## Lu2ZnS4 (Pnma)
DFT-r2SCAN results
electron effective mass along b: 0.43 m_e
electron effective mass along a: 0.48 m_e
me*[001]: 2.4 m_e

## C20H30Cl2O2P2Pt (P-1)
r2SCAN + SOC results
spin-splitting energy ΔE (VB): 0.00 meV
valence-band spin-splitting coefficient α: 0.00 eV Å
conduction-band spin splitting Δc: 0.00 meV
CB spin-splitting coefficient α: 0.00 eV Å